monoclinic ZrO2 (P21/c), La on Zr's site, charge 0, spin 1/2, about C1 symmetry, nucleus: Zr with 7 O at 2.03 to 2.47 Å, 2.05 Å from the atom with the most spin | PBEsol on HSE06 geometries (remark: a lower, rearranged state exists) | e²qQ/h (⁹¹Zr): 27.8 MHz | N↑ − N↓ in the atom's Voronoi cell: -0.010 electrons